Calculated properties

1. CsBi3Se5 (Pnma): BLYP calculated minimum vertical gap between the valence and conduction bands 1.07 eV
2. antifluorite Na2O: r²SCAN0 calculated minimum vertical gap between the valence and conduction bands 4.65 eV
3. chalcopyrite CdSiAs2: HSE06+D3 calculated minimum vertical gap between the valence and conduction bands 1.69 eV; vs experimental value: band gap 1.6 eV
4. ferroelectric NaNO2: BLYP calculated minimum vertical gap between the valence and conduction bands 2.68 eV; vs experimental value: optical gap 3.14 eV (293 K)